Computed values

compound, system, functional, remark, result
bare Cu(111), "reaction Mo(PhEt)2 → C16H19Mo* + H* (by C-H scission; Mo(PhEt)2 = bis(ethylbenzene)molybdenum), 1.48 nm² cell, gas at 10 Pa", transition-state theory on r2SCAN+rVV10, this method missed its lab check on sticking probabilities; crowded by its periodic images; the adsorbed molecule is an ion; the path was followed in a higher electronic state; the saddle may be that of another motion; with estimated vibrations, "Arrhenius activation energy for reaction from the adsorbed state (250 °C) 1.57 eV; log10 A (s⁻¹), reaction from the adsorbed state, 250 °C 13.2; log10(k/s⁻¹) from the adsorbed state at 250 °C -1.9"
bare W(110) slab, "reaction Hf(NMe2)4 → Hf(NMe2)3* + NMe2* (Hf(NMe2)4 = tetrakis(dimethylamido)hafnium) at a full inhibitor layer of octylphosphonic acid (bound by OctPO3H2 → PC8H18O3* + ½ H2; 5.4 per nm²), less one molecule per cell,, 1.48 nm² slab cell, gas phase at 10 Pa", transition-state theory on rev-vdW-DF2//r2SCAN+rVV10, "not checked against measurements; a surface atom is drawn up, over an unknown barrier; from a constrained structure, not a true saddle; the final products' energy is unknown; the inhibitors move aside, over an unknown barrier; the reference layer relaxed to a lower form; with estimated vibrations", "lg(r_net / s⁻¹) per site, competing pathways excluded, T = 150 °C -125.1; lg(r_net / s⁻¹) per site, competing pathways excluded, T = 250 °C -102.6; lg(r_net / s⁻¹) per site, competing pathways excluded, T = 350 °C -87.2"
amorphous SiO2 with 4.1 OH per nm², "reaction O-[C3H9Si]* + Ni(dmap)2 → O-Ni(dmap)* + [C3H9Si]dmap (Ni(dmap)2 = bis(1-dimethylamino-2-propoxo)nickel) at a full inhibitor layer of (dimethylamino)trimethylsilane (bound by SiMe3(NMe2) + H* → SiC3H9* + C2H7N; 2.8 per nm²), 1.45 nm² cell", rev-vdW-DF2//r2SCAN+rVV10, not checked against measurements; one patch of a glass that a learned potential made; the slab has a lower form, ΔEr for forming the adsorbed products from the non-interacting reactants 1.67 eV; ΔEr for non-interacting reactants going to non-interacting products 1.07 eV
bare Ru(0001) slab, "reaction Ru(tmm)(CO)3 → Ru(tmm)(CO)2* + CO* (Ru(tmm)(CO)3 = tricarbonyl(trimethylenemethane)ruthenium) at a full inhibitor layer of 1-octanethiol (bound by OctSH → C8H17S* + ½ H2; 5.7 per nm²), simulation cell cross-section 1.57 nm²", optB88-vdW//r2SCAN+rVV10, "not checked against measurements; a higher saddle may lie on the way; an unconfirmed saddle; the inhibitors move aside, over an unknown barrier", "TS energy relative to separated reactants 2.53 eV; Ea from the adsorbed state 2.95 eV; TS energy on the inhibited surface relative to that on the uninhibited surface, each at its best site 5.68 eV"
adsorbate-free amorphous HfO2, "reaction [C6H6N]* + Ru(tmm)(CO)3 → [C6H6N]Ru(tmm)(CO)2* + CO (Ru(tmm)(CO)3 = tricarbonyl(trimethylenemethane)ruthenium) at a full inhibitor layer of aniline (bound by aniline → C6H6N* + H*; 1.7 per nm²), 1.19 nm² slab cell, gas phase at 10 Pa", transition-state theory on rev-vdW-DF2//r2SCAN+rVV10, not checked against measurements; an unconfirmed saddle; one patch of a glass that a learned potential made; with estimated vibrations, "lg(r_net / s⁻¹) per site, competing pathways excluded, T = 150 °C -20.8; lg(r_net / s⁻¹) per site, competing pathways excluded, T = 250 °C -17.0; lg(r_net / s⁻¹) per site, competing pathways excluded, T = 350 °C -14.4"
clean TiN(100), "reaction [C2H5S]* + MoCl5 → Cl* + [C2H5S]MoCl4* at a full inhibitor layer of diethyl sulfide (bound by Et2S → C2H5S* + C2H5*; 2.2 per nm²), simulation cell cross-section 1.78 nm²", optB88-vdW//r2SCAN+rVV10, not checked against measurements; in the adsorbed product the ligand only bridges to the surface; other bonds change too, ΔEr for forming the adsorbed products from the non-interacting reactants -3.13 eV